First-principles data

Within transition-state theory on r²SCAN+rVV10, an isolated Ta adatom on Ir(111) under 3% biaxial tensile strain (remark: not checked against measurements) is found to have a rate per path of hopping in the easiest direction (25 °C) of 240 s⁻¹, a rate per path of hopping in the easiest direction (100 °C) of 25000 s⁻¹, a rate per path of hopping in the easiest direction (250 °C) of 4.9e+06 s⁻¹ and a rate per path of hopping in the easiest direction (400 °C) of 9.2e+07 s⁻¹.
the reaction in which H3PO4 cleaves the Nb–N bond of NbO(OH)2-NHNbO(OH)2, a model fragment of an oxidised niobium nitride surface, in an aqueous medium (explicit solvation by 3 further H2O, 1 mol dm⁻³ etchant, mechanism in which the metal first coordinates the new ligand) was studied in LC-ωPBE-D3(BJ)/SMD//B3LYP-D4 (remark: this method missed its lab check; includes the metal's uptake of water; the metal may hold too few waters; forms with a further bridge, which can be much lower, were left out), where its Gibbs energy of the reactant complex relative to the separated reactants (25 °C) equals -84.6 kJ/mol, its Gibbs energy of the first transition state relative to the separated reactants (Nb-O forms, 25 °C) equals -68.0 kJ/mol, its Gibbs energy of the first intermediate relative to the separated reactants (with the bond whole and a new group other than water on the metal, 25 °C) equals -78.4 kJ/mol, its Gibbs energy of the second transition state relative to the separated reactants (H transfer, 25 °C) equals -66.9 kJ/mol, its Gibbs energy of the second intermediate relative to the separated reactants (with the bond whole and a new group other than water on the metal, 25 °C) equals -118.9 kJ/mol and its Gibbs energy of the third transition state relative to the separated reactants (Nb-N breaks, 25 °C) equals -82.9 kJ/mol.
The band of the O-H stretch of OH bonded to Hf (one mode per cell) at the reacting site before the step O-H* + MoF6 → O-MoF5* + HF on hydroxylated monoclinic HfO2(-111), with 2.3 terminal OH and 2.3 bridging OH per nm² (1.3 nm² cell) was studied in DFT (PBEsol) (remark: other bonds also changed, which the equation doesn't show), where its mean length of the stretching bonds equals 0.972 Å.
A surface Si atom (bonded to H and 3 Si; 1.5 Å below the adsorbate-free surface's top heavy atom) beside reacted SiH3(NiPr2) (split into C6H16FNSi (with F from the slab, with no bond to the surface) and H (on Si)) on F-terminated Si(100)-(2×1) (one F per dimer atom) (coverage 0.85 per nm²) was studied in PBEsol ΔSCF on r²SCAN+rVV10 geometries (remark: its lab check passed, but had no case like this; other products may be lower; less sure, as electrons probably drifted into a level that the hole pulls down), where its core-level Si 2p3/2 binding energy (from the vacuum level of the adsorbate-free surface, calibrated to one measured line) equals 105.72 eV and its core-level Si 2p3/2 binding-energy shift (relative to the substrate's own line) equals 0.08 eV.
Within r²SCAN on r²SCAN+rVV10 geometries, a surface O atom (bonded to O and 3 La; 2.7 Å below the adsorbate-free surface's top heavy atom) beside reacted F2 (split into 2 × F (on La)) on hydroxylated (0001) surface of hexagonal La$_2$O$_3$ with 10.0 OH groups per nm² (coverage 0.83 per nm²) (remark: one of several forms of this termination; the surface is metastable, as it has a lower form; other products may be lower) is found to have a Bader charge of O (ground state) of -0.72 e.
SiMe3Cl adsorbed on GaN(0001), with H on three in four of the top Ga atoms (coverage 0.95 per nm², reacted: split into SiC3H9 (on H) and Cl (on Ga), 1 Si-Cl bond opened) was studied in r²SCAN+rVV10 (remark: not checked against measurements; the slab has an unscreened polarization field; other products may be lower), where its reactive adsorption energy from the gas (negative if exothermic) equals -1.26 eV.
Within DFT (r2SCAN), Ge on Al's site in alpha-Al2O3 [R-3c] (net spin 1 μB at charge 0 and 0 μB at charge -1) (remark: one charge is never the lowest (negative U)) is found to have a mass-weighted displacement ΔQ between the charge states (0/-1) of 2.08 amu^½ Å and a largest displacement of an atom between the charge states (0/-1) of 0.17 Å.
Within rev-vdW-DF2, the reaction Ti(N(CH3)2)4* → Ti(N(CH3)2)3* + N(CH3)2* on Si-terminated C54-TiSi2(111) precovered with 7.7 CH3 per nm² (1.82 nm² cell) (remark: this method missed its lab check on clean surfaces' barriers; the barrier may be too high, as the path starts above the reactants' lowest state; the surface itself rearranges; the layer rearranges into a higher form than its reference, and a lower one may exist) is found to have an energy of the transition state relative to the gas-phase reactant of 1.75 eV.
the gas-phase dissociative electron attachment e⁻ + CrO2H(NMe2) → CrO2(NMe2)⁻ + H was studied in PBE0-D3(BJ)//ωB97X-D3(BJ) (remark: not checked against measurements; the double hybrid and the other functionals disagree), where its thermochemical threshold energy at 0 K equals 0.15 eV.
Within DFT (PBEsol), the band of the antisymmetric C-H stretch of CH3 bonded to C (4 modes per cell) at the reacting site after the step ZnEt* → Zn* + Et* (earlier: ZnEt2 dissociates at its bond to Et) on clean Ru(0001) (1.0 nm² cell) (remark: such values missed their lab check in r2SCAN+rVV10; the product may have lower forms) is found to have a harmonic wavenumber (intensity-weighted mean) of 3001 cm-1.
The reaction MeOH → OMe* + H* (dissociative adsorption) on unpassivated AlN(10$\bar{1}$0) surface (0.93 nm² cell) was studied in RPBE//r²SCAN+rVV10 (remark: r2SCAN+rVV10 missed its lab check on barriers), where its activation barrier (from the adsorbed state) equals 0.07 eV, its transition-state energy (relative to the separated reactants) equals -0.87 eV and its reverse barrier equals 1.53 eV.
Within harmonic transition-state theory on rev-vdW-DF2, the reaction HfCp2N* → HfCp2* + N* on Hf/N-terminated HfN(100) (remark: this method missed its lab check on barriers; the barrier may be far too high, as the path may not begin at the reactant's lowest pose) is found to have a log10 of the backward rate constant in s⁻¹ (300 °C, per site at unit coverages) of 9.0.
Within r²SCAN+rVV10, the etch step (*O)SiCl3 + HCl(g) → *OH + SiCl4(g) (HCl breaking the last Si-O back bond; once the site has reacted with 2 HCl) on (101)-oriented SiO$_2$ in the alpha-cristobalite phase with 4.9 surface Cl atoms per nm² (1.63 nm² cell) (remark: charges from the smooth valence density) is found to have a Bader charge of the reacting Si atom at the transition state of 2.92 e, a Bader charge of the reacting O atom at the transition state of -1.57 e, a Bader charge of the reacting Cl atom at the transition state of -0.74 e and a Bader charge of the reacting H atom at the transition state of 0.69 e.
Within DFT (r2SCAN), iridium diffusion via vacancies in diniobium nitride (Nb$_2$N) [P$\bar{3}$1m] (on Nb's site, paired with a vacancy of Nb, rich limits set by the pure elements or spontaneous vacancies, ignoring other compounds) (remark: this method missed its lab check; diffusion in real samples may be far faster) is found to have an activation energy of diffusion with equilibrium vacancies (Nb-rich) of 5.32 eV and an activation energy of diffusion with equilibrium vacancies (N-rich) of 3.74 eV.
the third transition state in the aqueous cleavage of the Si-Si bond of SiH2(OH)-SiH3 (a cluster model of silicon) by F⁻ with NH4⁺ (3 further explicit waters, etchant at 1 mol/L, its parts already together, associative path; at this point: H transfer) was studied in ωB97M-V/SMD//B3LYP-D4, where its intrinsic atomic orbital charge on the central Si equals 1.42 e and its intrinsic atomic orbital charge on the leaving Si equals -0.11 e.
Within DD-r²SCAN, a defect pair of a calcium atom occupying a gallium lattice site and a gallium vacancy in β-gallium oxide [C2/m] (on the Ga site with 4 O neighbours at a mean 1.84 Å and the Ga site with 4 O neighbours at a mean 1.84 Å, net spin 3 μB at charge +3 and 4 μB at charge +2) (remark: it has rearranged away from the named sites; the same atoms are lower as another defect; the spin is unsure; one charge is never the lowest (negative U); one vibration describes it poorly; such values missed their lab check) is found to have an effective phonon energy (charge +3, along the +3/+2 configuration coordinate) of 92 meV and an effective phonon energy (charge +2, along the +3/+2 configuration coordinate) of 30 meV.
Within PBEsol ΔSCF on r²SCAN+rVV10 geometries, a surface N atom (bonded to 2 Si, and to Ti of the adsorbate; 0.3 Å below the adsorbate-free surface's top heavy atom; N-Si 1.68 to 1.72 Å, N-adsorbate Ti 2.34 Å) beside reacted Ti(NMe2)4 (split into C6H18N3Ti (on N and Si) and C2H6N (on Si)) on pristine β-Si$_3$N$_4$(0001) (coverage 0.67 per nm²) (remark: its lab check passed, but had no case like this; the surface is metastable, as it has a lower form; other products may be lower) is found to have a core-level N 1s binding energy (from the vacuum level of the adsorbate-free surface, calibrated to one measured line) of 401.95 eV and a core-level N 1s binding-energy shift (relative to the substrate's own line) of -0.86 eV.
the reaction Co(tmeda)Cl2* + BH2* → Co(tmeda)Cl* + BH2Cl* on Co(0001) (tmeda: tetramethylethylenediamine) was studied in rev-vdW-DF2 (remark: this method puts whole depositions too far uphill; a bond is so stretched that an adsorbate may be little more than its pieces; a pose with a barely broken bond is lower), where its reaction energy (each species adsorbed separately) equals 0.20 eV.
An O atom (neighbours Zn at 1.91 Å (which has 4 O), Zn at 1.92 Å (4 O), In at 2.09 Å (6 O)) in amorphous oxide of In and Zn in the atomic ratio 1:3 (defect-free, quenched sample 6) was studied in HSE06 ΔSCF on r²SCAN geometries (remark: not checked against measurements; a learned potential made the glass), where its core-level O 1s binding-energy shift (relative to its element's mean in the defect-free film) equals -0.27 eV.
Within DFT (r2SCAN), Al interstitial in a-Ta$_{40}$W$_{35}$Si$_{25}$ (relaxed from the largest voids, mean over sites) (remark: this method missed its lab check; a learned potential made the glass; some hops end in hardly any well; other atoms move most in some hops; some hops don't start from their lowest state; an estimate, as the glass settled further at some sites; the glass settled further at some sites; single hops understate the barrier to diffusion) is found to have a solution energy at the easiest hop's saddle (against bulk Al) of 1.85 eV.
Within LAK with a full core hole on r²SCAN geometries, an O atom (neighbours Zn at 1.90 Å (which has 4 O), Zn at 1.94 Å (4 O), Zn at 1.95 Å (4 O), In at 2.64 Å (6 O)) in a-InGaZnO (In:Ga:Zn = 5:1:3) (defect-free, quenched sample 6, 1 eV broadening, energy scale calibrated to ZnO's measured peak) (remark: not checked against measurements; a learned potential made the glass) is found to have a peak cross-section of the O K-edge absorption (1st of 4 peaks) of 1.12 Mb, a peak cross-section of the O K-edge absorption (2nd of 4 peaks) of 0.83 Mb, a peak cross-section of the O K-edge absorption (3rd of 4 peaks) of 0.43 Mb and a peak cross-section of the O K-edge absorption (4th of 4 peaks) of 0.42 Mb.
Within DFT (r2SCAN), an O atom (bonded to 3 Ga; 3.08 Å from the defect) at an O vacancy holding two H (charge 0; as two H on metals; the missing O was bonded to 2 Ga and 1 Zn; nearest metals Ga at 1.7 Å, Ga at 1.9 Å, Zn at 2.0 Å, Ga at 3.0 Å and Ga at 3.2 Å) in amorphous oxide of Ga and Zn in the atomic ratio 5:1 (remark: such values missed their lab check; a learned potential made the glass) is found to have a quadrupole coupling C_Q of ¹⁷O of 6.48 MHz and a field-gradient asymmetry η of 0.12.
A defect pair of a nitrogen atom occupying an oxygen lattice site and an indium vacancy in IGZO (InGaZnO$_4$) [P2/m] (Ga and Zn ordered in rows, charge -1, spin 1/2, on the In site with 6 O at a mean 2.19 Å and the O site with 1 Ga and 3 In at a mean 2.15 Å, about C1 symmetry, nucleus: O with 2 Ga at 1.88 to 1.95 Å and 2 Zn at 2.00 to 2.25 Å, 2.72 Å from the atom with the most spin) was studied in hybrid DFT (HSE06) (remark: this charge is never the stable one), where its net p spin on the atom (in its PAW sphere) equals 0.021 electrons.
a shorted capacitor of polar (Pca21) Hf0.5Zr0.5O2 (001) between Ta-ended TaN(111) electrodes (8 cation planes thick, ordered alloy, rock-salt TaN strained to fit the film, abrupt single-domain model, polarization counted from cubic fluorite, with 1/2 O removed and 1/2 N added for each outermost cation at its top interface, polarized away from the top interface) was studied in RPBE on r²SCAN+rVV10 geometries (remark: not checked against measurements; an electrode reconstructed; an electrode reconstructed in the reference capacitor), where its shift of the top interface's electron barrier from the stoichiometric interface's equals 0.33 eV.
Within r²SCAN+rVV10, a C atom (bonded to 2 H, O and C; one of 4 alike) of intact adsorbed Si(OEt)4 on bare ($\bar{1}$11) surface of monoclinic ZrO$_2$ (coverage 0.75 per nm²) is found to have a bond length C-H of 1.09 Å, a bond length C-O of 1.44 Å, a bond length C-C of 1.51 Å and a height above the adsorbate-free surface's top heavy atom of 2.2 Å.
Within r²SCAN molecular dynamics, the recoil ejection of MoF from the surface of (100) surface of molybdenum, initially bare, with 2.5 fluorine atoms added per square nanometer (kick along the outward normal to the group MoF as a whole with ligands that it shared with its neighbours, which has 9 Mo-Mo and 1 F-Mo bonds to the surface and whose Mo lies 1.67 Å below the highest atom, 0.79 nm² cell at 0 K) (remark: this method missed its lab check on differences between elements' cohesive energies; the threshold for a recoil of one of its atoms alone could be quite different) is found to have a threshold recoil energy of 7.70 eV and a ratio of the threshold recoil energy to the frozen-atom removal energy of 1.04.
the aqueous cleavage of the Si-N bond of Si(NH2)2(OH)-NH2 (a cluster model of silicon nitride) by HF with HCl (3 further explicit waters, etchant at 1 mol/L, its parts already together, associative path) was studied in ωB97M-V/C-PCM//B3LYP-D4 (remark: this method missed its lab check), where its Gibbs energy of the third intermediate relative to the separated reactants (adduct, 25 °C) equals -101.8 kJ/mol, its Gibbs energy of the fourth transition state relative to the separated reactants (Si-F forms, 25 °C) equals -79.0 kJ/mol, its Gibbs energy of the fourth intermediate relative to the separated reactants (adduct, 25 °C) equals -165.4 kJ/mol, its Gibbs energy of the fifth transition state relative to the separated reactants (Si-N breaks, 25 °C) equals -139.7 kJ/mol and its Gibbs energy of the product complex relative to the separated reactants (25 °C) equals -179.2 kJ/mol.
Within r²SCAN+rVV10, wz-AlN:Mg,Hf with 16.7% Mg and 16.7% Hf as percentages of all cation sites ((0001) film at +3% biaxial strain, one quasi-random Al32Mg8Hf8N48 cell, uniform polarization reversal through the layered hexagonal structure) (remark: this method missed its lab check; real films switch at far lower fields) is found to have an intrinsic coercive field from the path's steepest slope (forward) of 11.1 MV/cm and an intrinsic coercive field from the path's steepest slope (backward) of 10.4 MV/cm.
A defect pair of an oxygen atom occupying an arsenic lattice site and a tin atom occupying a gallium lattice site in zinc-blende gallium arsenide (charge +1, spin 1/2, about C3v symmetry, nucleus: As with 4 Ga at 2.44 to 2.46 Å, 4.81 Å from the atom with the most spin, mean of 3 alike) was studied in r²SCAN on HSE06 geometries (remark: this charge is never the stable one), where its net spin on the atom (in its Voronoi cell) equals 0.001 electrons.
Ni on Ti's site in tetragonal SrTiO3 [I4/mcm] (charge -1, spin 1/2, about C1 symmetry, nucleus: Ti with 6 O at 1.84 to 2.04 Å, 3.88 Å from the atom with the most spin, mean of 2 alike) was studied in hybrid DFT (HSE06) (remark: some of the distortion may be the host's own), where its net spin on the atom (in its Voronoi cell) equals 0.015 electrons, its net s spin on the atom (in its PAW sphere) equals 0.002 electrons, its net p spin on the atom (in its PAW sphere) equals 0.003 electrons and its net d spin on the atom (in its PAW sphere) equals 0.015 electrons.
Within LAK on r²SCAN geometries, InGaZnO$_4$ (space group R3m) doped with 1.4×10²¹ cm⁻³ Te on 11.1% of the Ga sites (crystal with Ga and Zn in separate layers, periodic array of neutral dopants, at the undoped r2SCAN lattice, site symmetry m, no spin-orbit coupling) (remark: not checked against measurements; another form is close in energy, and other methods may prefer it) is found to have a shift of the valence band edge on doping (aligned at the host's cores) of 0.006 eV, a spectral weight kept by the valence band edge of 90 %, a share of the valence band edge on Te of 0.4 % and a spin splitting of the valence band edge (minority minus majority) of 0.010 eV.
a ferroelectric o-phase (Pca21) ZrO$_2$ (111) layer between two grounded Ru (0001) contacts (6 cation planes thick, hcp Ru strained to fit the film, abrupt single-domain model, polarization counted from cubic fluorite, with 1/2 F added for each outermost cation at its top interface, polarized away from the top interface) was studied in r²SCAN+rVV10 (remark: not checked against measurements), where its out-of-plane electric field in the film (negative if it opposes the polarization) equals 1.5 MV/cm.